crystal & case & theory & remark & result \\
\hline
the reaction SiBrI2* → SiI2* + Br* on Si-terminated C49-TiSi2(021) (axes a < c < b) & - & rev-vdW-DF2 & this method missed its lab check; the surface itself rearranges; an adsorbate has partly split & activation barrier from the adsorbed reactant 0.39 eV \\
the reaction SiH(CH3)3* → Si(CH3)3* + H* on Mo(110) precovered with 2.3 acac per nm² & 1.75 nm² cell, acac: acetylacetonate & rev-vdW-DF2 & this method missed its lab check on clean surfaces' barriers; the layer has a lower arrangement that the search missed & activation barrier from the adsorbed reactant 0.55 eV; energy of the transition state relative to the gas-phase reactant 0.11 eV \\
elementary step Ni(C₂H₅)Cl* + * → Ni(C₂H₄)Cl* + H* on Ni₂Al₃(101̄1) with Al termination & - & rev-vdW-DF2 & this method missed its lab check; the barrier may be too low, as DFT didn't follow the whole path & activation barrier from the adsorbed reactant 0.32 eV \\
CH₂CH₂I(ads) → CH₂CHI(ads) + H(ads) on the Pt(111) surface & - & optB88-vdW//rev-vdW-DF2 & the same calculation in rev-vdW-DF2 missed its lab check & activation barrier from the adsorbed reactant 1.08 eV \\
HfNI₃* dissociation to HfI₃* and N* on HfN(100) with mixed Hf/N termination & - & rev-vdW-DF2 & this method missed its lab check; further bonds break past the saddle & activation barrier from the adsorbed reactant 3.33 eV \\
reaction Al(C2H5)2(EtCp)* → Al(C2H5)(EtCp)* + C2H5* on Al-terminated NiAl(100) & - & rev-vdW-DF2 & this method missed its lab check; an adsorbate's ring lies on the surface, and has nearly left its metal & activation barrier from the adsorbed reactant 0.54 eV \\
surface reaction CH₂CCHCCH* → CH₂CCHCC* + H* over η2-CuAl(001) (Al/Cu termination, b < c < a setting) & - & optB88-vdW//rev-vdW-DF2 & the same calculation in rev-vdW-DF2 missed its lab check & activation barrier from the adsorbed reactant 1.06 eV; energy of the transition state relative to the gas-phase reactant -2.19 eV \\
the reaction Al(C2H5)2(Cp)* → Al(C2H5)2* + (Cp)* on Al/Rh-terminated RhAl(110) & - & optB88-vdW//rev-vdW-DF2 & the same calculation in rev-vdW-DF2 missed its lab check; an adsorbate's ring lies on the surface, and has nearly left its metal & activation barrier from the adsorbed reactant 0.58 eV \\
reaction CH₃CH₂I* → C₂H₅* + I* on Ru(0001) precovered with 1.3 hfac per nm² & 1.59 nm² cell, hfac: hexafluoroacetylacetonate & optB88-vdW//rev-vdW-DF2 & the same calculation in rev-vdW-DF2 missed its lab check on clean surfaces' barriers; further bonds break past the saddle & activation barrier from the adsorbed reactant 0.22 eV; reverse activation barrier from the separately adsorbed products 1.60 eV \\
the reaction CCCH2CH2CH(O)CO* → CCCH2CH2CHO* + CO* on Ir(100) & - & optB88-vdW//rev-vdW-DF2 & the same calculation in rev-vdW-DF2 missed its lab check & activation barrier from the adsorbed reactant 0.55 eV \\
SiI₃N(C(CH₃)(NCH₃))(CH₃)* → Me-amd* + SiI₃* on the Co/Si-terminated CoSi₂(110) surface & Me-amd: N,N'-dimethylacetamidinate & rev-vdW-DF2 & this method missed its lab check; a lower, chelated state may have been missed; the saddle is mainly another motion than the bond's breaking; further bonds break past the saddle & activation barrier from the adsorbed reactant 0.34 eV \\
the reaction SiH2I2* → SiHI2* + H* on Mo/Si-terminated tetragonal MoSi2(110) & - & rev-vdW-DF2 & this method missed its lab check; it probably has a faster way to split & activation barrier from the adsorbed reactant 0.55 eV; energy of the transition state relative to the gas-phase reactant -2.29 eV \\
dissociation of adsorbed Al(CH₃)₂ClI into adsorbed Al(CH₃)ClI and CH₃ on the Al-terminated (110) surface of D0₂₃ ZrAl₃ & - & r²SCAN+rVV10//rev-vdW-DF2 & the same calculation in rev-vdW-DF2 missed its lab check & activation barrier from the adsorbed reactant 1.11 eV \\
Si₃H₈* → SiH₃SiH₂SiH₂* + H* on Si-terminated NiSi₂(111) with 15.6 Si/nm² preadsorbed & in-plane cell area 1.15 nm² & r²SCAN+rVV10//rev-vdW-DF2 & the same calculation in rev-vdW-DF2 missed its lab check on clean surfaces' barriers & activation barrier from the adsorbed reactant 0.77 eV; energy of the transition state relative to the gas-phase reactant 0.32 eV; energy of the transition state less that on the clean surface, both relative to the gas 0.13 eV \\
the reaction Ta(NH3)F5* → TaF5* + NH3* on N-terminated ε-TaN(10-11) & - & RPBE//rev-vdW-DF2 & - & activation barrier from the adsorbed reactant 0.60 eV \\
reaction Rh(EtCp)(chd)* → Rh(chd)* + (EtCp)* on Rh(211) precovered with 7.9 O per nm² & 1.78 nm² cell, chd: 1,3-cyclohexadiene & r²SCAN+rVV10//rev-vdW-DF2 & the same calculation in rev-vdW-DF2 missed its lab check on clean surfaces' barriers; the layer rearranges into a higher form than its reference, and a lower one may exist; an adsorbate's ring lies on the surface, and has nearly left its metal; a lower path may have been missed; the slab's lower magnetic state isn't used & activation barrier from the adsorbed reactant 0.47 eV \\
the reaction CH3OH* → CH3O* + H* on Si-terminated HfSi(210) (axes b < c < a) & - & r²SCAN+rVV10//rev-vdW-DF2 & the same calculation in rev-vdW-DF2 missed its lab check & activation barrier from the adsorbed reactant 0.59 eV; energy of the transition state relative to the gas-phase reactant -0.68 eV \\
reaction Al(dmap)I* → Al(dmap)* + I* on Al/Cu-terminated θ-CuAl2(101) & dmap: 1-dimethylamino-2-propoxide & RPBE//rev-vdW-DF2 & - & activation barrier from the adsorbed reactant 0.34 eV \\
the reaction Ni(CO)4* → Ni(CO)3* + CO* on Ni-terminated δ-Ni2Si(100) (axes b < a < c) precovered with 5.7 CH3 per nm² & 1.05 nm² cell & r²SCAN+rVV10//rev-vdW-DF2 & the same calculation in rev-vdW-DF2 missed its lab check on clean surfaces' barriers; the layer rearranges into a higher form than its reference, and a lower one may exist; it may split as it lands; the saddle is mainly another motion than the bond's breaking & activation barrier from the adsorbed reactant 0.32 eV \\
decomposition of chemisorbed or physisorbed Ti(CH₃)Cl₂ to surface-bound Ti(CH₃)Cl and Cl on N/Ti-terminated TiN(100) & - & rev-vdW-DF2 & this method missed its lab check & activation barrier from the adsorbed reactant 0.99 eV \\
the reaction Co(Me-amd)2* → Co(CH3NC(CH3)NCH2)(Me-amd)* + H* on Co/Si-terminated CoSi(100) precovered with 10.2 H per nm² & 1.56 nm² cell, Me-amd: N,N'-dimethylacetamidinate & r²SCAN+rVV10//rev-vdW-DF2 & the same calculation in rev-vdW-DF2 missed its lab check on clean surfaces' barriers; the energy of spin polarization is rev-vdW-DF2's; the barrier may be far too high, as the path may not begin at the reactant's lowest pose; the slab's lower magnetic state isn't used; may be bound too weakly, as this method favours another spin & activation barrier from the adsorbed reactant 1.87 eV \\
SiCl₃I* → SiCl₃* + I* on the Ni/Si-terminated NiSi(010) surface (lattice parameters b < a < c) & - & rev-vdW-DF2 & this method missed its lab check & activation barrier from the adsorbed reactant 0.29 eV; energy of the transition state relative to the gas-phase reactant -0.34 eV \\
*Mo(NH₃)Br → *Mo(HBr)(NH₂) on β-Mo₂N(001) (Mo/N termination) & - & optB88-vdW//rev-vdW-DF2 & the same calculation in rev-vdW-DF2 missed its lab check; the path's real top is probably higher; only an estimate, as no saddle converged & activation barrier from the adsorbed reactant 2.60 eV \\
decomposition of chemisorbed or physisorbed SiFI₂ to surface-bound SiI₂ and F on Si/Ti-terminated Ti₅Si₃(0001) & - & optB88-vdW//rev-vdW-DF2 & the same calculation in rev-vdW-DF2 missed its lab check; the program warned about an electronic state; the saddle has no imaginary mode on a rigid slab; the barrier may be too low, as DFT didn't follow the whole path & activation barrier from the adsorbed reactant 0.65 eV \\
SiH₃CH₃* → SiH₂CH₃* + H* on F-precovered, Si-terminated Mo₃Si(110) (17.7 F/nm²) & in-plane cell area 1.35 nm² & r²SCAN+rVV10//rev-vdW-DF2 & the same calculation in rev-vdW-DF2 missed its lab check on clean surfaces' barriers; the surface itself rearranges; the layer rearranges into a higher form than its reference, and a lower one may exist & activation barrier from the adsorbed reactant 2.98 eV; energy of the transition state relative to the gas-phase reactant 2.73 eV \\
the reaction Pt(CH3)2(CO)2* → Pt(CH3)(CO)2* + CH3* on Si-terminated PtSi(011) (axes b < a < c) precovered with 3.8 N(CH3)2 per nm² & 1.58 nm² cell & rev-vdW-DF2 & this method missed its lab check on clean surfaces' barriers & activation barrier from the adsorbed reactant 0.48 eV; energy of the transition state relative to the gas-phase reactant -0.25 eV; energy of the transition state less that on the clean surface, both relative to the gas 0.80 eV \\
reaction Rh(CH2CHCH2)(CO)2* → Rh(CO)2* + CH2CHCH2* on Si-terminated MnP-type RhSi(011) (axes b < a < c) precovered with 7.6 I per nm² & in-plane cell area 1.58 nm² & rev-vdW-DF2 & this method missed its lab check on clean surfaces' barriers; an adsorbed state may be short-lived; the surface itself rearranges; the layer rearranges into a higher form than its reference, and a lower one may exist; only an estimate, as no saddle converged & activation barrier from the adsorbed reactant 2.31 eV \\